First-principles data

## CH₃-precovered Mo(110) (7.1 CH₃ per nm²) with adsorbed Al(CH₃)₃, lateral cell area: 1.12 nm²
optB88-vdW//rev-vdW-DF2 results
remark: the same calculation in rev-vdW-DF2 missed its lab check on clean surfaces
chemisorption or physisorption energy (negative if bound): -0.67 eV

## Si(OEt)4 adsorbed on bare monoclinic HfO2(-111), coverage 0.76 × 10¹⁴ cm⁻², molecular state
ωB97M-V//r²SCAN+rVV10 results
remark: not checked against measurements
E_slab+ads − E_slab − E_ads,free: -3.51 eV

## iPrOH adsorbed on α-cristobalite SiO2(101) with 2.4 OSiMe3 and 2.4 OH per nm², coverage 0.61 × 10¹⁴ cm⁻², molecular state
r²SCAN+rVV10 results
remark: not checked against measurements; one of several forms of this termination
E_slab+ads − E_slab − E_ads,free: -0.83 eV

## Si(100)-(2×1) with one H on each dimer atom and adsorbed WOCl₄, coverage 0.85 × 10¹⁴ cm⁻², molecular state
rev-vdW-DF2//r²SCAN+rVV10 results
remark: not checked against measurements; the gap nearly closes, so it's sensitive to the cell and method
E_slab+ads − E_slab − E_ads,free: -0.65 eV

## Hf(OiPr)4 adsorbed on bare Ru(0001), coverage 0.63 per nm², intact
rev-vdW-DF2 results
remark: the same calculation in r2SCAN+rVV10 missed its lab check; counts from the monomer, though the vapour can be largely dimers
E_slab+ads − E_slab − E_ads,free: -2.71 eV

## Hf(NEtMe)4 adsorbed on bare Cu(111), coverage 0.67 × 10¹⁴ cm⁻², molecular state
r²SCAN+rVV10 results
remark: this method missed its lab check
E_slab+ads − E_slab − E_ads,free: -1.93 eV

## AlCl₃ on F- and NH-terminated β-Si₃N₄(0001) (6.0 and 6.0 per nm², respectively), coverage 0.67 × 10¹⁴ cm⁻², molecular state
RPA+rSE@PBEsol//r²SCAN+rVV10 results
remark: not checked against measurements; counts from the monomer, though the vapour can be largely dimers
E_slab+ads − E_slab − E_ads,free: -0.98 eV

## Co(CO)3(NO) adsorbed on Si0.5Ge0.5(100)-(2×1), with one H on each dimer atom, coverage 0.82 per nm², intact
RPBE-D3//r²SCAN+rVV10 results
remark: not checked against measurements; one random arrangement of the alloy
E_slab+ads − E_slab − E_ads,free: -0.30 eV